Ti4Ta4CrMo in P-1, -3.6% biaxial strain in the (001) plane, other dimensions held
functional: r2SCAN
mean distance to the closest neighbouring atom: 2.593 Å
shortest Ti–neighbor distance in the first coordination shell: 2.572 Å
d_max from Ti to its first coordination shell: 3.325 Å

orthorhombic Sc2AlN3 in Immm, +3.6% axial strain along [010] at fixed cross-section
functional: HSE06
mean distance to the closest neighbouring atom: 2.128 Å
shortest Al–neighbor distance in the first coordination shell: 2.091 Å
d_max from Al to its first coordination shell: 2.296 Å

zinc-blende gallium(III) antimonide, applied [110]–[001] shear of +6.75%
functional: r2SCAN
mean distance to the closest neighbouring atom: 2.620 Å
shortest Ga–neighbor distance in the first coordination shell: 2.620 Å
d_max from Ga to its first coordination shell: 2.697 Å

monoclinic SrCaN4 in C2, +2% axial strain along [010] at fixed cross-section
functional: r2SCAN
mean distance to the closest neighbouring atom: 1.620 Å
shortest Ca–neighbor distance in the first coordination shell: 2.320 Å
d_max from Ca to its first coordination shell: 2.852 Å

tetragonal Ta8Ir in I4/mmm, using the V8Ir cell parameters
functional: r2SCAN
mean distance to the closest neighbouring atom: 2.572 Å
mean distance between the tantalum site and the 8 closest atoms: 2.582 Å

CsYBiH in P3m1, on the lattice of CsInBiH
functional: r2SCAN
mean distance to the closest neighbouring atom: 2.496 Å
average first-shell bond length around the Y site: 2.048 Å

orthorhombic La2InSn3Al4 in Amm2, using the La2InGa3Al4 cell parameters
functional: PBEsol
mean distance to the closest neighbouring atom: 2.721 Å
mean distance between the tin site and the 5 closest atoms: 2.649 Å

trigonal BaRhO6I in P312, applied [11-20]–[0001] shear of +2.25%
functional: r2SCAN
mean distance to the closest neighbouring atom: 2.008 Å
shortest I–neighbor distance in the first coordination shell: 1.912 Å
d_max from I to its first coordination shell: 1.914 Å

CaTi2Pt2 in I4/mmm, on the lattice of CaZr2Pt2
functional: r2SCAN
mean distance to the closest neighbouring atom: 2.828 Å
mean distance between the titanium site and the 4 closest atoms: 2.651 Å

orthorhombic germanium(II) telluride in Cmc21, using the SiTe cell parameters
functional: r²SCAN+D3(BJ)
mean distance to the closest neighbouring atom: 2.518 Å
mean distance between the germanium site and the 4 closest atoms: 2.518 Å

trigonal Zr3S4Te2 in P-3m1, biaxially strained by +1% in the (0001) plane, cell otherwise fixed
functional: r²SCAN+rVV10
mean distance to the closest neighbouring atom: 2.648 Å
shortest Te–neighbor distance in the first coordination shell: 2.913 Å
d_max from Te to its first coordination shell: 2.913 Å

Be2HgZnS4 in Cm, on the lattice of Be2HgZnSe4
functional: HSE06
mean distance to the closest neighbouring atom: 2.283 Å
mean distance between the sulfur site and the 4 closest atoms: 2.412 Å

LiO in P42/mnm, -3% biaxial strain in the (001) plane, other dimensions held
functional: HSE06
mean distance to the closest neighbouring atom: 1.682 Å
shortest O–neighbor distance in the first coordination shell: 1.486 Å
d_max from O to its first coordination shell: 1.486 Å

monoclinic Sn5GeSi4C2 in Cm, biaxially strained by +2% in the (001) plane, cell otherwise fixed
functional: r2SCAN
mean distance to the closest neighbouring atom: 2.196 Å
shortest Ge–neighbor distance in the first coordination shell: 2.152 Å
d_max from Ge to its first coordination shell: 2.201 Å

rhombohedral Hg3CdSe4 in R3m, using the Hg3ZnSe4 cell parameters
functional: r2SCAN
mean distance to the closest neighbouring atom: 2.619 Å
mean distance between the cadmium site and the 4 closest atoms: 2.610 Å

YGaSi2 in P4/mmm, on the lattice of YGaAl2
functional: r2SCAN
mean distance to the closest neighbouring atom: 2.981 Å
mean distance between the silicon site and the 12 closest atoms: 2.997 Å